Computed values

When rhombohedral SrNi₄O₈ (R3̄m, no. 166) is calculated with r2SCAN+U, the maximum local moment m_max is 1.68 μB, the volume magnetization μ0M is 0.00 T and the energy change from FM to the most stable non-FM ordering is -3 meV per magnetic atom.

When orthorhombic Mn₂Co₃Si (Cmmm, no. 65) is calculated with r²SCAN, the maximum local moment m_max is 3.30 μB, the volume magnetization μ0M is 1.59 T, the absolute value of the spin polarization at EF is 71 % and the energy change from FM to the most stable non-FM ordering is 41 meV per magnetic atom.

We ran r²SCAN on rhombohedral Co₃MnSe₂S₆ (R3̄, no. 148) and found that its maximum local moment m_max is 4.23 μB, its volume magnetization μ0M is 0.49 T, its absolute value of the spin polarization at EF is 100 % and its energy change from FM to the most stable non-FM ordering is 78 meV per magnetic atom.

We ran r2SCAN+rVV10 on triclinic NiNb₃F₁₈ (P1̄, no. 2) (remark: the magnetic order is undecided) and found that its maximum local moment m_max is 2.20 μB, its volume magnetization μ0M is 0.12 T and its energy change from FM to the most stable non-FM ordering is 0.0 meV per magnetic atom.

When orthorhombic Ba₂CaLaFe₄O₁₀ (Pmmm, no. 47) is calculated with r2SCAN+U, the maximum local moment m_max is 3.75 μB, the volume magnetization μ0M is 0.00 T and the energy change from FM to the most stable non-FM ordering is -191 meV per magnetic atom.

When orthorhombic CoNi₂B (Pnma, no. 62) is calculated with r²SCAN, the maximum local moment m_max is 1.51 μB, the volume magnetization μ0M is 0.61 T, the absolute value of the spin polarization at EF is 38 % and the energy change from FM to the most stable non-FM ordering is 14 meV per magnetic atom.

We ran r²SCAN on orthorhombic Co₃Ni₂Al₄Si₂ (Immm, no. 71) (remark: the magnetic order is undecided) and found that its maximum local moment m_max is 0.93 μB, its volume magnetization μ0M is 0.00 T, its absolute value of the spin polarization at EF is 0.00 % and its energy change from FM to the most stable non-FM ordering is -1 meV per magnetic atom.

When orthorhombic Y₅Co₃ (Cmcm, no. 63) is calculated with r²SCAN, the maximum local moment m_max is 1.37 μB, the volume magnetization μ0M is 0.00 T, the absolute value of the spin polarization at EF is 0.00 % and the energy change from FM to the most stable non-FM ordering is -28 meV per magnetic atom.

We ran HSE06 on tetragonal ScCrO₄ (I4₁/amd, no. 141) and found that its maximum local moment m_max is 0.78 μB, its volume magnetization μ0M is 0.17 T and its energy change from FM to the most stable non-FM ordering is 1 meV per magnetic atom.

We ran r²SCAN on orthorhombic Sc₃HfB₆ (Amm2, no. 38) and found that its maximum local moment m_max is 0.19 μB, its volume magnetization μ0M is 0.00 T, its absolute value of the spin polarization at EF is 0.00 % and its energy change from FM to the most stable non-FM ordering is -4 meV per magnetic atom.

We ran HSE06 on Mn2Cr(BO3)3 (C2/c) and found that its maximum local moment m_max is 3.35 μB, its volume magnetization μ0M is 0.44 T and its energy change from FM to the most stable non-FM ordering is -9 meV per magnetic atom.

We ran r²SCAN on monoclinic Na₂BiCu₄O₈ (P2/c, no. 13) (remark: the magnetic order is undecided) and found that its maximum local moment m_max is 0.33 μB, its volume magnetization μ0M is 0.06 T, its absolute value of the spin polarization at EF is 85 % and its energy change from FM to the most stable non-FM ordering is -0.1 meV per magnetic atom.

When rhombohedral Ag₃Nb₄O₁₂ (R3̄, no. 148) is calculated with r²SCAN, the maximum local moment m_max is 0.30 μB, the volume magnetization μ0M is 0.05 T, the absolute value of the spin polarization at EF is 88 % and the energy change from FM to the most stable non-FM ordering is 13 meV per magnetic atom.

We ran r²SCAN on tetragonal Y₂FeIr₅B₂ (P4/mbm, no. 127) and found that its maximum local moment m_max is 3.46 μB, its volume magnetization μ0M is 0.37 T, its absolute value of the spin polarization at EF is 23 % and its energy change from FM to the most stable non-FM ordering is 24 meV per magnetic atom.

When rhombohedral MnCo₂Al₄ (R3̄m, no. 166) is calculated with r²SCAN, the maximum local moment m_max is 3.17 μB, the volume magnetization μ0M is 0.00 T, the absolute value of the spin polarization at EF is 0.00 % and the energy change from FM to the most stable non-FM ordering is -15 meV per magnetic atom.

When trigonal Nb₈Fe₁₃Si₃ (P3̄m1, no. 164) is calculated with r²SCAN, the maximum local moment m_max is 2.55 μB, the volume magnetization μ0M is 0.00 T, the absolute value of the spin polarization at EF is 0.00 % and the energy change from FM to the most stable non-FM ordering is -19 meV per magnetic atom.